Computed values

Calculations on a neutral S vacancy (site 2 of 8) in Hg3Zn5S8 (space group Pm) (32-atom cell) with DD-RSH-CAM yield a calculated largest energy gap near the Fermi level of 2.440 eV and a calculated HOMO-LUMO gap of 2.440 eV.

With DFT-LDA, we obtain for a neutral Ar interstitial defect in InGa3Al2N6 (space group #156) (36-atom cell, μi = μi(pure element)) (remark: doubtful: it includes the strain energy of another functional's geometry) a defect formation energy of 6.35 eV.

With r2SCAN meta-GGA, we obtain for a substitutional Bi impurity at the Ba site (site 2 of 2) in 9R-barium ruthenate (space group #166) (1 in every 6 substituted) a D(E) averaged from about 0.4 eV below to about 0.4 eV above EF of 0.530 states/eV per atom.

Calculations on a (1 1 0) slab of FeCoAl2 (space group #225) (4.0 Å thick film) with PBEsol+SOC yield an E_vac − EF of 4.55 eV.

With BLYP, we obtain for a (1 0 0) slab of La4Cu2O (space group #139) (4.9 Å thick film) an E_vac − EF of 1.16 eV.

Calculations on a substitutional Li impurity at the Hg site in Rb2HgO2 (space group #139) (1 in every 9 substituted) with r²SCAN+rVV10 yield a net spin magnetisation per cell of 1 μB and a largest atomic spin magnetic moment of 0.390 μB.

Calculations on Nb2Mo6CN7 (space group #156) with r²SCAN+rVV10 yield a D(E) averaged from about 0.4 eV below to about 0.4 eV above EF of 0.314 states/eV per atom.

With SCAN, we obtain for a neutral Rh antisite on the Au site (next to 5 Au and 5 Hf) in Hf2RhAu3 (space group #99) (24-atom cell, μi = μi(pure element)) (remark: doubtful: it includes the strain energy of another functional's geometry) a defect formation energy of -0.39 eV.

With PET-OMAD-S (machine-learned potential), we obtain for Nb9SeS8 (space group #9) (intermediate pair) a pair association energy (negative favors association) of 0.059 eV.

Calculations on a neutral O interstitial in Ti7CuAl6 (space group P2/m) (28-atom cell) with r²SCAN+rVV10 yield a D(E) averaged from about 0.4 eV below to about 0.4 eV above EF of 0.792 states/eV per atom.

Calculations on Pd3In (space group Pmmn) with GGA-PBEsol yield a volume per atom of 15.6 A^3/atom.

Calculations on Ba2CaMgGe2 (space group #26) with HSE06 hybrid DFT yield a mean separation ⟨d⟩ between magnesium and its 4 closest neighbors of 3.012 angstrom.